Computed values

Ag at the (10-11)[1-210] symmetric tilt grain boundary in hcp Ru, 1.52 solute atoms per nm² | DFT (r2SCAN) (remark: this method missed its lab check) | E<sub>seg</sub> at the most stable site (reference: most stable site in bulk Ru, negative = bound): -0.32 eV
Ta (space group Im-3m), fully relaxed (112)[11-1] shear deformation | DFT (r2SCAN) | interatomic distance of the Ta-Ta neighbours stretched most by the load at 10.5% strain in shear: 3.404 Å | interatomic distance of the Ta-Ta neighbours stretched most by the load at 11.4% strain in shear: 3.415 Å | interatomic distance of the Ta-Ta neighbours stretched most by the load at 12.2% strain in shear: 3.425 Å | interatomic distance of the Ta-Ta neighbours stretched most by the load at 14% strain in shear: 3.444 Å | interatomic distance of the Ta-Ta neighbours stretched most by the load at 17.5% strain in shear: 3.479 Å | interatomic distance of the Ta-Ta neighbours stretched most by the load at 21% strain in shear: 3.510 Å
isolated Cl⁰–Ca⁰ atom pair, lowest-lying state found, unrestricted orbitals | scalar-relativistic r2SCAN | total spin squared ⟨S²⟩ at an interatomic distance of 0.15 Å: 1.05 | total spin squared ⟨S²⟩ at an interatomic distance of 0.2 Å: 8.75 | total spin squared ⟨S²⟩ at an interatomic distance of 0.25 Å: 0.97 | total spin squared ⟨S²⟩ at an interatomic distance of 0.3 Å: 3.75 | total spin squared ⟨S²⟩ at an interatomic distance of 0.35 Å: 3.75 | total spin squared ⟨S²⟩ at an interatomic distance of 0.4 Å: 0.77
HF-mediated hydrolysis of the Si–F bond on halogen-etched silicon in aqueous media (cluster model: Si(SiH<sub>3</sub>)<sub>3</sub>–F), associative pathway, 3 additional explicit waters, etchant concentration 1 mol/L | ωB97M-V/C-PCM//B3LYP-D4 (remark: this method missed its lab check) | Gibbs free energy barrier at 25 °C (largest rise from the reactants or any preceding minimum): 80.1 kJ/mol | log₁₀(k<sub>TST</sub>/s⁻¹) per bond (25 °C, [etchant] = 1 M): -1.2
amorphous multicomponent oxide with In, Ga and Zn cations in a mole ratio of 3:1:2, H atom (neighbours Ga at 1.77 Å (which has 4 O), In at 1.83 Å (4 O); nearest O at 2.29 and 2.48 Å) at interstitial H (charge -1; as H on metal; nearest metals Ga at 1.8 Å, In at 1.8 Å, Zn at 2.9 Å, In at 3.0 Å and In at 3.3 Å) | HSE06 on r2SCAN geometries (remark: such values missed their lab check, which had only other elements; a learned potential made the glass; usually not the lowest form at this charge) | electric quadrupole coupling constant C_Q of the ²H nucleus: 0.056 MHz | asymmetry parameter η of the electric field gradient tensor: 0.52
the reaction Ti(CH3)I3* + H* → TiI3* + CH4* on Al-terminated Al3Ti(110) | optB88-vdW//rev-vdW-DF2 (remark: this method puts whole depositions too far uphill) | reaction energy for separately adsorbed reactants and products: -0.41 eV
surface reaction SiCl<sub>3</sub>N(C(CH<sub>3</sub>)(NCH<sub>3</sub>))(CH<sub>3</sub>)(ads) → Me-amd(ads) + SiCl<sub>3</sub>(ads) on CoSi<sub>2</sub>(111) (Si termination), Me-amd: N,N'-dimethylacetamidinate | r2SCAN+rVV10//rev-vdW-DF2 (remark: the same calculation in rev-vdW-DF2 missed its lab check; a lower, chelated state may have been missed; only an estimate, as no saddle converged) | activation barrier relative to the adsorbed reactant: 0.98 eV
gas-phase dissociation MoCl4(NMe2) → MoCl4 + NMe2 | B2GP-PLYP-D3(BJ)//ωB97X-D3(BJ) (remark: not checked against measurements; spin-contaminated) | D_0: 1.88 eV
Cu2O(100) with 5.6 bridging OH per nm² (a model of copper's native oxide), reaction Hf(NMe2)4 → Hf(NMe2)3* + NMe2* (Hf(NMe2)4 = tetrakis(dimethylamido)hafnium) at a full inhibitor layer of bis(dimethylamino)dimethylsilane (bound by SiMe2(NMe2)2 + H* → SiC4H12N* + C2H7N; 1.4 per nm²), less one molecule per cell,, 1.43 nm² cell | r2SCAN+rVV10 (remark: not checked against measurements; from a constrained structure, not a true saddle) | energy of the transition state with respect to the separated reactants: -0.88 eV | activation energy from the adsorbed state: 0.67 eV
gas-phase reaction ZrCl2(OiPr)2 → ZrCl(OiPr)2 + Cl | ωB97M(2)//PBE0-D3(BJ) (remark: not checked against measurements) | bond dissociation enthalpy at 298 K: 495.9 kJ/mol
the aqueous equilibrium [Ag(OH)(H2O)] ⇌ [Ag(OH)2]⁻ + H⁺ | ωB97M-V/C-PCM//B3LYP-D4 with no outer waters and a literature proton hydration energy (remark: the same calculation in ωB97M-V/SMD missed its lab check) | pK_a at 25 °C: 12.5
polar orthorhombic (Pca21) HfO2 with Al on 12.5% of the cation sites and compensating vacancies on 3.12% of the O sites, (001) film at -2% biaxial strain, one quasi-random Hf28Al4O62 cell | DFT (r2SCAN) (remark: not checked against measurements; a more distorted form of the stress-free polar phase is lower) | mean static dielectric constant at fixed strain: 22.0 | static relative permittivity ε<sub>r</sub> along the film normal at constant strain: 26.0 | average high-frequency dielectric constant ε<sub>∞</sub>: 4.50 | ε<sub>aa</sub>(0) at fixed strain, a being the long axis: 17.8 | ε<sub>b</sub> at fixed strain (static): 22.2 | static dielectric constant along the polar c axis at fixed strain: 26.0
non-crystalline HfO<sub>2</sub> with 6.7 surface OH groups per square nanometer, reaction O-H* + HfCp(NMe2)3 → O-Hf(C5H5)(NMe2)2* + HNMe2 (HfCp(NMe2)3 = (cyclopentadienyl)tris(dimethylamido)hafnium) at a full inhibitor layer of methanesulfonic acid (bound by MeSO3H + OH* → CH3SO3* + H2O; 4.2 per nm²), less one molecule per cell,, 1.19 nm² supercell | optB88-vdW//r2SCAN+rVV10 (remark: not checked against measurements; one patch of a glass that a learned potential made; the reference layer relaxed to a lower form) | net reaction energy with reactants and products at infinite separation: 0.14 eV
wurtzite Ga<sub>0.75</sub>Sc<sub>0.25</sub>N with 4.17% B on the cation sublattice, no applied stress, one quasirandom Ga<sub>34</sub>Sc<sub>12</sub>B<sub>2</sub>N<sub>48</sub> supercell, lowest-energy route found for polarity inversion of 48 f.u., path unconstrained | DFT-PBEsol (remark: not checked against measurements) | polarisation switching barrier: 80.9 meV per formula unit
the reaction CH3OH* → CH3O* + H* on Co/Si-terminated CoSi(100) | harmonic transition-state theory on r2SCAN+rVV10//rev-vdW-DF2 (remark: the same calculation in rev-vdW-DF2 missed its lab check on barriers; the slab's lower magnetic state isn't used) | log10 of the forward rate constant in s⁻¹ at 200 °C: 5.4 | log10 of the forward rate constant in s⁻¹ at 300 °C: 6.6 | log10 of the forward rate constant in s⁻¹ at 400 °C: 7.5 | log10 of the reaction probability per incident gas molecule at 300 °C: -1.4
the reaction MoO(OH)* + H* → MoO* + H2O* on Si-terminated Mo3Si(110) | rev-vdW-DF2 (remark: the saddle is only one stage's, and another may be higher; DFT didn't follow the whole path) | r(Mo···O) of the scissile bond in the transition structure: 2.06 Å | forming O-H bond distance at the TS: 1.33 Å | ν‡ (magnitude of the imaginary frequency, fixed slab): 1351 cm⁻¹ | Bader charge on the adsorbate in the transition state (net): -0.71 e | ZPE correction to the forward barrier: -0.09 eV
organosilicate glass (SiCOH) with one methyl group to each Si (modelled as Si22C22O33H66), one NH3 molecule | rev-vdW-DF2 on r2SCAN+rVV10 geometries (remark: not checked against measurements; the glass is a bond-switching model) | E(host + gas) − E(host) − E(free gas) at the most stable site (median of 5 cells): -0.38 eV
SiH3(NEt2) adsorbed on α-quartz SiO2(0001) with 9.7 geminal silanols per nm², coverage 0.70 per nm², intact | ωB97M-V//r2SCAN+rVV10 (remark: the same calculation in r2SCAN+rVV10 missed its lab check) | adsorption energy (negative if bound): -0.64 eV
isolated Ge⁰–Ru⁰ atom pair, lowest state found, head-on (180° c.m. scattering), c.m. energies | scalar-relativistic LDA (remark: not checked against measurements) | minimum interatomic separation R<sub>min</sub> in a collision at 1 eV: 1.658 Å | minimum interatomic separation R<sub>min</sub> in a collision at 3 eV: 1.610 Å | minimum interatomic separation R<sub>min</sub> in a collision at 10 eV: 1.491 Å | minimum interatomic separation R<sub>min</sub> in a collision at 30 eV: 1.319 Å | minimum interatomic separation R<sub>min</sub> in a collision at 100 eV: 1.083 Å | minimum interatomic separation R<sub>min</sub> in a collision at 300 eV: 0.850 Å
second intermediate formed during Si–N scission of SiF<sub>3</sub>-N(SiH<sub>3</sub>)<sub>2</sub> (Si3N4 cluster model) by aqueous HF, 3 further explicit waters, etchant at 1 mol/L, associative path; at this point: adduct | ωB97M-V/SMD//B3LYP-D4 | Si-N WBO (bond to leaving group): 0.47 | IAO-derived charge of the silicon center: 2.04 e | leaving N atom charge (IAO): -1.12 e
bare monoclinic ZrO2(-111), ordered monolayer of the phosphonic acid C11H25O3P (R-PO(OH)2 → RPO3H* + H*, R = undecyl, H* on a surface anion), 2.25 molecules per nm², 1 per cell | rev-vdW-DF2 (remark: this kind of calculation missed its lab check; such tilts were far too large; protons moved, so the layer isn't quite the equation's product) | chain tilt θ<sub>t</sub> away from the perpendicular to the surface: 68 degrees
amorphous multicomponent oxide with In, Ga and Zn cations in a mole ratio of 4:1:1, O atom (bonded to 4 In; 2.77 Å from the defect) at an O vacancy holding one H (charge +1; as H on metal; the missing O was bonded to 4 In; nearest metals In at 2.0 Å, In at 2.1 Å, In at 2.2 Å, In at 2.8 Å and In at 3.7 Å) | DFT (r2SCAN) (remark: such values missed their lab check; a learned potential made the glass; the sign means little, as η is near 1) | C_Q(¹⁷O): -2.94 MHz | asymmetry parameter η of the electric field gradient tensor: 0.94
bare Cu(111) surface, trimethylaluminium adsorbed on a full inhibitor layer of acetic acid (bound by AcOH → C2H3O2* + ½ H2; 6.7 per nm²), less one molecule per cell,, 1.48 nm² supercell | transition-state theory on rev-vdW-DF2//r2SCAN+rVV10 (remark: not checked against measurements; the inhibitors move aside, over an unknown barrier; with estimated vibrations) | Arrhenius parameter E<sub>a</sub> of molecular desorption at 250 °C: 0.79 eV | log10(k<sub>des</sub>/s⁻¹) for molecular desorption at 150 °C: 7.9 | log10(k<sub>des</sub>/s⁻¹) for molecular desorption at 250 °C: 9.8 | log10(k<sub>des</sub>/s⁻¹) for molecular desorption at 350 °C: 11.0
short-circuited VN(111)/Hf<sub>0.5</sub>Zr<sub>0.5</sub>O<sub>2</sub>(111)/VN(111) capacitor with a ferroelectric Pca2_1 film and V-terminated electrodes, ordered alloy, 6 cation layers thick, VN (NaCl structure) strained to the film's in-plane lattice, single-domain state, abrupt interfaces, polarization zero at cubic fluorite | PBEsol on r2SCAN+rVV10 geometries (remark: the same calculation in HSE06 missed its lab check; the electrode is strained by up to 6.9%; an electrode reconstructed) | electron Schottky barrier height with polarization pointing away from the interface: 0.91 eV | electron SBH at the interface on the head side of the polarization vector: 0.81 eV | Φ<sub>p</sub> (P pointing away from the interface): 3.14 eV | φ<sub>Bp</sub> at the interface where P points from the film into the electrode: 3.23 eV
zinc-blende Si<sub>0.5</sub>Ge<sub>0.5</sub> (space group F-43m), Cd substituting for Si (Cd<sub>Si</sub>), ordered alloy, total magnetic moment 1 μB for q = -1 and 0 μB for q = -2 | DD-r2SCAN | (-/2-) level relative to the valence band maximum: 0.55 eV | (-/2-) level's depth below the conduction band minimum: 0.55 eV
substitutional Cl impurity at a lattice site 5.2 Å beneath the (110) surface of Rh | rev-vdW-DF2 | height of Cl relative to the top atomic plane of the clean surface: -4.76 Å | Cl displacement from the ideal lattice site: 0.47 Å | nearest-neighbor Cl–Rh distance: 2.31 Å | q<sub>Bader</sub>(Cl): -0.33 e | maximum relaxation distance of any host atom: 0.14 Å
InGaZnO4 (space group P2/m), Al on Zn's site, with its cations ordered, in its lowest form at each charge | hybrid DFT (HSE06) (remark: not checked against measurements) | Ω<sub>rel</sub> for q = +1 with E<sub>F</sub> at the valence-band maximum: -2.9 Å3 | charge-state +1 relaxation volume, Fermi level pinned to the conduction band edge: 0.8 Å3 | gradient of formation energy against tensile biaxial strain, (001) plane, charge +1, p-type limit (E<sub>F</sub> at VBM): 126 meV/% | rate of change of formation energy with axial tensile strain, stress applied along [100] only, charge +1, electron chemical potential at the valence band maximum: 39 meV/%
gaseous AsH(vinyl), name: hydrido(vinyl)arsenic | ωB97X-D3(BJ) | zero-point energy: 1.341 eV | lowest harmonic vibrational frequency: 238 cm⁻¹ | ω<sub>max</sub> (harmonic): 3236 cm⁻¹
gaseous Al(OiPr), name: isopropoxoaluminium | ωB97X-D3(BJ) | Al–O distance: 1.676 Å
Ti(HCl)(NH<sub>2</sub>)Cl<sub>2</sub>/TiN(100) with mixed N/Ti termination | rev-vdW-DF2 (remark: this method missed its lab check) | formation energy referenced to solid Ti and gas-phase HCl, NH<sub>3</sub> and H<sub>2</sub>: -5.86 eV
wurtzite GaN with Zn on 8.33% of the cation sites and Sn on 8.33% of the cation sites, stress-free, one quasi-random Ga40Zn4Sn4N48 cell | r2SCAN+rVV10 (remark: this method missed its lab check) | ε<sub>∞</sub>,⊥: 5.73 | ε<sub>∞</sub> parallel to c: 5.97
Ge-I, Ni at an interstitial site (Ni<sub>i</sub>), most favourable atomic arrangement for each defect charge | DD-r2SCAN | lowest principal elastic dipole moment at charge 0 (positive sign: defect expands the lattice): 2.3 eV | intermediate eigenvalue of the elastic dipole tensor in charge state 0 (positive for lattice expansion): 2.3 eV | maximum eigenvalue of the elastic dipole tensor P<sub>ij</sub> for q = 0 (positive = expansive): 5.3 eV